{"compound": "wolfram (W)", "space_group": "No. 229", "system": "under [111] uniaxial tensile stress", "method": "DFT (r2SCAN)", "interatomic distance for the most elongated W–W neighbor pair under 0% tensile strain [angstrom]": 2.743, "interatomic distance for the most elongated W–W neighbor pair under 1% tensile strain [angstrom]": 2.770, "interatomic distance for the most elongated W–W neighbor pair under 2.5% tensile strain [angstrom]": 2.811, "interatomic distance for the most elongated W–W neighbor pair under 5% tensile strain [angstrom]": 2.880, "interatomic distance for the most elongated W–W neighbor pair under 7.5% tensile strain [angstrom]": 2.948, "interatomic distance for the most elongated W–W neighbor pair under 10% tensile strain [angstrom]": 3.017}